{"formula": "SnSi3Ge4", "sg": "Amm2", "case": "-1.2% biaxial strain in the (001) plane", "xc": "PBEsol", "volume [Å³ per atom]": 22.6}
{"formula": "FeNi", "sg": "C2/m", "case": "under uniaxial strain of +0.8% in the [001] direction", "xc": "PBE", "longest distance from Ni to its first shell of neighbours [Å]": 2.586, "mean transverse strain [%]": -0.224}
{"formula": "KAgTe", "sg": "P4/nmm", "case": "+1.5% uniaxial strain along [100], other dimensions held", "xc": "RPBE", "theoretical smallest direct gap [eV]": 0.953}
{"formula": "KLaZr2O6", "sg": "Pmm2", "xc": "PBEsol", "theoretical smallest direct gap [eV]": 3.421}